DFT results

TaMoIr4Co2 in Pm, #6, (1+1) SL by PET-OMat-S (machine-learned potential) → volume 14.0 Å³ per atom
TiCoRhSi in Cmme, #67, (1+1) SL by PET-OMat-S (machine-learned potential) → volume 12.9 Å³ per atom